First-principles data

hybrid DFT (HSE06) predicts that Ba₅SrLa₂Sn₈ (I4/mmm) has a volume per atom of 35.8 A^3/atom.